Calculated properties

Compound & Case & Theory & Remark & Mean bond length from As to Cl [Å] & Number of hydrogen bonds donated to the outer waters & Number of hydrogen bonds accepted from the outer waters \\
\hline
[AsCl$_{4}$]⁻ anion in water & disphenoidal geometry, multiplicity 1 & B3LYP-D4/C-PCM with 12 explicit outer waters & a species often fell apart among outer waters & 2.443 & 0.00 & 5 \\